compound & symmetry & system & functional & net moment [μB/atom] \\
\hline
MnCoPdNi & Pmm2 & -3% biaxial strain in the (001) plane, other dimensions held & WC & 1.5 \\
KMnSnF7 & Cmcm & - & PBE+U & 0.0 \\
nickel phosphorus trisulfide (NiPS$_{3}$) & #12 & +1% biaxial strain in the (001) plane, other dimensions held & r2SCAN & 0.0 \\
VReS3Se & P3m1 & - & PBE+D3(BJ) & 0.2 \\
MnFePt$_{6}$ & #123 & - & PBEsol & 1.1 \\
La$_{3}$TiAl$_{2}$O$_{9}$ & #65 & - & LDA & 0.0 \\
BaMnSb$_{2}$ & #139 & at 0.5 GPa & PBE0 & 0.0 \\
VNbO$_{4}$ & #7 & +1.6% biaxial strain in the (001) plane & HSEsol & 0.3 \\